| Crystal | Space group | System | Functional | Remark | Result |
|---|---|---|---|---|---|
| monoclinic gallium sesquioxide | - | Na$_{\mathrm{i}}$ defect, with the pure elements as reservoirs | HSE | a lower state may be missing; not checked against measurements | E$_{form}$ (E$_{F}$ at midgap) 0.45 eV; favored charge state for the Fermi level at the gap center 1 e; E$_{f}$(q = +1, E$_{F}$ = E$_{VBM}$) -1.67 eV |
| (NH$_{2}$ + H)/Si(100)-(2×1) (one pair per dimer, all NH$_{2}$ on one side of the row) | - | N atom (in C9H24HfN3; bonded to 2 C and Hf; one of 3 alike) of the adsorbed product of the step N-H* + Hf(NEtMe)4 → N-Hf(NEtMe)3* + HNEtMe, coverage 0.85 per nm² | HSE06 ΔSCF on r2SCAN+rVV10 geometries | not checked against measurements; the product may have lower forms | N 1s CLS (reference: N bound to 2 C and 1 Hf in gas-phase TEMAHf) -1.33 eV |
| B-ditantalum pentoxide | - | Si$_{\mathrm{i}}$ defect, with the pure elements as reservoirs | HSE | a lower state may be missing; not checked against measurements | E$_{form}$ (E$_{F}$ at midgap) -4.83 eV; favored charge state for the Fermi level at the gap center 4 e; E$_{f}$(q = +4, E$_{F}$ = E$_{VBM}$) -14.35 eV; E$_{f}$(q = +3, E$_{F}$ = E$_{VBM}$) -10.37 eV |
| 2-atom Al cluster on hydroxylated α-Al$_{2}$O$_{3}$(0001), with 15.3 bridging OH per nm² | - | lowest heaped or upright form | r2SCAN+rVV10 | - | shortest intracluster Al–Al distance 2.57 Å; shortest interatomic distance to O in the surface 1.91 Å; total Bader charge of the cluster 0.21 e; cluster net spin magnetic moment from Hirshfeld analysis 1.6 μ_B; energy to detach the cluster from the support with its shape held frozen (positive if bound) 1.57 eV |
| sinoite (disilicon dinitride oxide) | - | In$_{\mathrm{Si}}$ defect | DD-RSH-CAM | a lower state may be missing; this method missed its lab check on levels | zero-phonon line (ZPL) for electron capture at q = 0 6.19 eV; E$_{rel}$ (e⁻ capture at q = 0) 1.23 eV; mean phonon energy E$_{ph}$ for capture of an electron by the 0 charge state 92 meV; S (Huang–Rhys, lower bound) for e⁻ capture at q = 0 13.4; classical energy barrier to non-radiative electron capture by the defect in charge state 0 4.97 eV; free-to-bound emission peak (radiative electron capture, initial q = 0) 4.95 eV |
| C14 ZrAl2 | P63/mmc | - | rev-vdW-DF2 | - | highest phonon wavenumber, LO-TO splitting not included 471 cm⁻¹; phonon zero-point energy 0.043 eV atom⁻¹; vibrational contribution to the molar entropy at 298 K, per mole of formula units 76.4 J/(mol K) |
| C6* (chain) → CCCC* + C2* on Ru(10$\bar{1}$5) | - | chain-C6: a chain of bare carbon atoms | RPBE//rev-vdW-DF2 | - | activation barrier relative to the adsorbed reactant 0.95 eV |
| process AlH(SH)(g) + e⁻ → Al(SH)(g) + H⁺(g) + 2e⁻ | - | - | CCSD(T)//ωB97X-D3(BJ) | not checked against measurements | 0 K thermochemical limit for the reaction 15.36 eV |
| wurtzite GaN | P63mc | interstitial F next to interstitial H, charge +1, spin 1/2, about C1 symmetry, nucleus: Ga with 4 N at 1.93 to 1.96 Å, 4.32 Å from the atom with the most spin | PBEsol on HSE06 geometries | a lower, rearranged state exists; the isotropic part lacks core polarization | gallium-69 contact hyperfine constant 21.6 MHz; ⁶⁹Ga anisotropic hyperfine parameter b (A∥ = a + 2b) 6.18 MHz |
| SrPdGe3 | I4mm | r2SCAN structure | r2SCAN + Boltzmann transport with a constant mean free path | this method missed its lab check; a component's sign depends on the scattering that is assumed; the bands' parts of the mean Hall coefficient nearly cancel, so unequal scattering could change even its sign | weak-field ordinary Hall coefficient at 295 K with the magnetic field along the a axis -1.13 ×10⁻¹⁰ m³/C; normal Hall coefficient at 295 K in a weak magnetic field parallel to c (negative for n-type conduction) 2.36 ×10⁻¹⁰ m³/C; orientationally averaged weak-field ordinary Hall coefficient at 295 K 0.034 ×10⁻¹⁰ m³/C |
| gaseous TiCl2(OMe)2 | - | name: dichlorodimethoxotitanium | ωB97X-D3(BJ) | - | oxygen–titanium–oxygen angle 109 ° |
| Mo(110) with adsorbed HF and no other surface species or termination layer | - | coverage 0.89 per nm², intact | rev-vdW-DF2 | the same calculation in r2SCAN+rVV10 missed its lab check; at best metastable, as a reacted form is lower in r2SCAN+rVV10 | adsorption energy (negative if bound) -0.32 eV |
| gas-phase reaction Co(Me-amd)2 → CoH(Me-amd) + CH3NC(CH3)NCH2 | - | Me-amd: N,N'-dimethylacetamidinate | RPBE//PBE0-D3(BJ) | not checked against measurements; a ground state's spin is unsure | 298 K enthalpy of reaction 212.2 kJ/mol |
| N-for-O substitution with H introduced near the bixbyite In$_{2}$O$_{3}$(001)/amorphous Al$_{2}$O$_{3}$ heterointerface | - | 7.2 Å into the bixbyite In2O3 from interface 1 | HISS | one site in one model; includes a wider rearrangement of the stack; the passivant doesn't stay bonded at the defect; not checked against measurements | energy released on binding a free H atom, with the defect in charge state +3 both before and after 3.75 eV |
| free-standing ($\bar{1}$11) slab of monoclinic (P21/c) HfO$_{2}$ with 6 cation layers | - | bare, doped with 2 La for Hf and 1 O vacancy per 44 Å² cell, dopants in the second cation layer | PBEsol on r2SCAN+rVV10 geometries | not checked against measurements | solution energy (hexagonal La$_{2}$O$_{3}$ consumed, monoclinic HfO$_{2}$ formed) 0.757 eV per La; Δ(E$_{vac}$,near − E$_{vac}$,far) on doping (faces near to and far from the dopants) -0.76 eV |
| conversion of H$_{2}$O and SiH$_{3}$(GeH$_{3}$) to GeH$_{3}$(OH) and SiH$_{4}$ in an aqueous medium | - | undissociated molecules at 1 mol/L in pure water, no explicit solvent | r2SCAN-D4/SMD//B3LYP-D4 | checked against only a few measurements | ΔG at 25 °C -5.9 kJ/mol |